Simulation summary

## Au9MnNb2 (P4/mmm)
r²SCAN results
density of states within about 0.4 eV of the Fermi level: 0.674 states/eV per atom
spin polarisation near the Fermi level: -4.69 %
largest spin moment on one atom: 4.564 μB

## SnMnS4 (P2/m), magnetic moments reversed on every other (100) plane
rev-vdW-DF2 results
density of states within about 0.4 eV of the Fermi level: 0.275 states/eV per atom
largest spin moment on one atom: 2.764 μB
energy relative to the ferromagnetic start: -5.06 meV per Mn atom

## Ir3Ca5S12 (P-62m), uniaxial [1-100] strain of +0.8%
GGA-PBEsol results
density of states within about 0.4 eV of the Fermi level: 0.602 states/eV per atom
energy relative to the unstrained cell: 0.168 meV/atom
uniaxial stress, positive in tension: 0.253 GPa

## MoNb2Ta3C6 (P3m1)
LDA results
density of states within about 0.4 eV of the Fermi level: 0.396 states/eV per atom

## Ga12Nb (Im-3)
HSE results
density of states within about 0.4 eV of the Fermi level: 0.357 states/eV per atom

## WSiO4 (Pmmm), Pmm2 order with 50% unlike pairs
GGA-PBEsol results
density of states within about 0.4 eV of the Fermi level: 0.365 states/eV per atom

## NiCoRu2Sr4Si4 (P1)
LDA results
density of states within about 0.4 eV of the Fermi level: 0.624 states/eV per atom

## NiPt4Mn3 (Cmmm)
SOGGA results
density of states within about 0.4 eV of the Fermi level: 0.902 states/eV per atom
largest spin moment on one atom: 3.473 μB

## Sc3Hf3MnTeSe (P-6), spins alternating (10-10) planes
r²SCAN results
density of states within about 0.4 eV of the Fermi level: 0.713 states/eV per atom
largest spin moment on one atom: 1.699 μB

## CoMoV3Ti3 (R3)
r²SCAN results
density of states within about 0.4 eV of the Fermi level: 1.085 states/eV per atom
energy relative to the R-3 order: 18.58 meV/atom

## Al4CoU (P-62m), uniaxial [0001] strain of +1%
r²SCAN results
remark: doubtful
density of states within about 0.4 eV of the Fermi level: 0.609 states/eV per atom
spin polarisation near the Fermi level: 29.20 %
largest spin moment on one atom: 2.001 μB
energy relative to the unstrained cell: 0.826 meV/atom
uniaxial stress, positive in tension: 1.683 GPa

## Bi3Sn2Au6Sb (Amm2), uniaxial [001] strain of +1.6%
r²SCAN results
density of states within about 0.4 eV of the Fermi level: 0.401 states/eV per atom
energy relative to the unstrained cell: 1.852 meV/atom
uniaxial stress, positive in tension: 1.527 GPa

## Ti4CuMg3N8 (P1), in the unit cell of Mg3CdTi4N8
vdW-DF2 results
density of states within about 0.4 eV of the Fermi level: 0.327 states/eV per atom

## Sc6Se5 (C2/m)
r²SCAN results
density of states within about 0.4 eV of the Fermi level: 0.609 states/eV per atom
shear modulus (Hill average): 38.29 GPa
Young's modulus (Hill average): 98.74 GPa
Poisson's ratio (Hill average): 0.289
longitudinal speed of sound in a polycrystal: 5.233 km/s
transverse speed of sound in a polycrystal: 2.849 km/s

## Ga2SbP2As (Pmm2), on the lattice of Ga2AlP2As
r²SCAN results
density of states within about 0.4 eV of the Fermi level: 0.416 states/eV per atom

## Mo11W (Immm)
r²SCAN results
density of states within about 0.4 eV of the Fermi level: 0.578 states/eV per atom